First-principles data

Compound & System & Theory & Remark & Result \\
\hline
N + Ar system (two neutral atoms in free space) & lowest electronic state found, classical scattering, repulsive part of the potential, vs. center-of-mass energy & scalar-relativistic CCSD(T) & not checked against measurements & elastic momentum-transfer cross section Q_m at 100 eV 2.06 Å²; elastic momentum-transfer cross section Q_m at 300 eV 1.18 Å²; elastic momentum-transfer cross section Q_m at 1000 eV 0.484 Å²; elastic momentum-transfer cross section Q_m at 3000 eV 0.189 Å² \\
S + Sr system (two neutral atoms in free space) & lowest electronic state found, classical scattering, repulsive part of the potential, vs. center-of-mass energy & scalar-relativistic CCSD(T) & not checked against measurements & elastic momentum-transfer cross section Q_m at 100 eV 4.12 Å²; elastic momentum-transfer cross section Q_m at 300 eV 2.42 Å²; elastic momentum-transfer cross section Q_m at 1000 eV 1.14 Å²; elastic momentum-transfer cross section Q_m at 3000 eV 0.543 Å² \\
Cu + Rh system (two neutral atoms in free space) & lowest electronic state found, classical scattering, repulsive part of the potential, vs. center-of-mass energy & scalar-relativistic PBE0 & not checked against measurements & elastic momentum-transfer cross section Q_m at 100 eV 3.97 Å²; elastic momentum-transfer cross section Q_m at 300 eV 2.52 Å²; elastic momentum-transfer cross section Q_m at 1000 eV 1.41 Å²; elastic momentum-transfer cross section Q_m at 3000 eV 0.772 Å² \\
Lu + Pt system (two neutral atoms in free space) & lowest electronic state found, classical scattering, repulsive part of the potential, vs. center-of-mass energy & scalar-relativistic r2SCAN & not checked against measurements & elastic momentum-transfer cross section Q_m at 100 eV 5.11 Å²; elastic momentum-transfer cross section Q_m at 300 eV 3.50 Å²; elastic momentum-transfer cross section Q_m at 1000 eV 2.14 Å²; elastic momentum-transfer cross section Q_m at 3000 eV 1.27 Å² \\
Co + As system (two neutral atoms in free space) & lowest electronic state found, classical scattering, repulsive part of the potential, vs. center-of-mass energy & scalar-relativistic MP2 & not checked against measurements; less sure, as one determinant describes the pair poorly; far from CCSD(T), as second order isn't enough & elastic momentum-transfer cross section Q_m at 100 eV 3.55 Å² \\
F + Sr system (two neutral atoms in free space) & lowest electronic state found, classical scattering, repulsive part of the potential, vs. center-of-mass energy & scalar-relativistic CCSD(T) & not checked against measurements & elastic momentum-transfer cross section Q_m at 100 eV 2.78 Å²; elastic momentum-transfer cross section Q_m at 300 eV 1.68 Å²; elastic momentum-transfer cross section Q_m at 1000 eV 0.827 Å²; elastic momentum-transfer cross section Q_m at 3000 eV 0.369 Å² \\
an isolated pair of neutral Be and N atoms & lowest electronic state found, classical scattering by the repulsive part of the potential, by centre-of-mass energy & scalar-relativistic Hartree-Fock & not checked against measurements & elastic momentum-transfer cross section Q_m at 100 eV 1.01 Å²; elastic momentum-transfer cross section Q_m at 300 eV 0.422 Å²; elastic momentum-transfer cross section Q_m at 1000 eV 0.146 Å²; elastic momentum-transfer cross section Q_m at 3000 eV 0.0432 Å² \\
an isolated pair of neutral B and Zr atoms & lowest electronic state found, classical scattering by the repulsive part of the potential, by centre-of-mass energy & scalar-relativistic r2SCAN & not checked against measurements & elastic momentum-transfer cross section Q_m at 100 eV 2.39 Å²; elastic momentum-transfer cross section Q_m at 300 eV 1.34 Å²; elastic momentum-transfer cross section Q_m at 1000 eV 0.601 Å²; elastic momentum-transfer cross section Q_m at 3000 eV 0.252 Å² \\